Simulation summary

GaAs$_{0.25}$Sb$_{0.75}$/Al$_{0.4375}$Ga$_{0.5625}$As$_{0.5}$Sb$_{0.5}$ heterojunction (substrate: InAs(001)) by HSE06 with spin–orbit coupling => conduction-band edge of Al$_{0.4375}$Ga$_{0.5625}$As$_{0.5}$Sb$_{0.5}$ above that of GaAs$_{0.25}$Sb$_{0.75}$ 0.283 eV, valence-band edge of GaAs$_{0.25}$Sb$_{0.75}$ above that of Al$_{0.4375}$Ga$_{0.5625}$As$_{0.5}$Sb$_{0.5}$ 0.287 eV, calculated E$_{g}$(GaAs$_{0.25}$Sb$_{0.75}$) 0.377 eV, calculated E$_{g}$(Al$_{0.4375}$Ga$_{0.5625}$As$_{0.5}$Sb$_{0.5}$) 0.947 eV